r2SCAN gives an N-vacancy–2H complex near the interface of an Al₂O₃ overlayer on Al₀.₂₅Ga₀.₇₅N(0001) (Al₂O₃/Al₀.₂₅Ga₀.₇₅N interface 1, gallium-polar (0001) orientation of the Al₀.₂₅Ga₀.₇₅N, 1.5 Å into the Al₀.₂₅Ga₀.₇₅N) (remark: one site in one model; its depth differs with its charge; the same calculation in HSE06 missed its lab check) a thermodynamic charge-state transition energy (+3/+1) from the valence band top of Al₀.₂₅Ga₀.₇₅N of 1.52 eV.
HISS gives O on N's site near the interface of Si3N4 on the polar faces of Al0.25Ga0.75N (4.1 Å into the Al0.25Ga0.75N from interface 1, the metal face, (0001), of Al0.25Ga0.75N against Si3N4) (remark: one site in one model; the same calculation in HSE06 missed its lab check) a thermodynamic charge-state transition energy (+1/-1) from the valence band top of Al₀.₂₅Ga₀.₇₅N of 4.38 eV.
r2SCAN gives an N vacancy near the SiO₂/Al₀.₂₅Ga₀.₇₅N interface, polar faces of Al₀.₂₅Ga₀.₇₅N (3.9 Å into the Al0.25Ga0.75N from interface 1, the metal face, (0001), of Al0.25Ga0.75N against SiO2, at a site bonded to 2 Al + 2 Ga) (remark: one site in one model; a metastable level in HSE06; includes a wider rearrangement of the stack; the same calculation in HSE06 missed its lab check) a thermodynamic charge-state transition energy (+2/+1) from the valence band top of Al₀.₂₅Ga₀.₇₅N of 0.06 eV.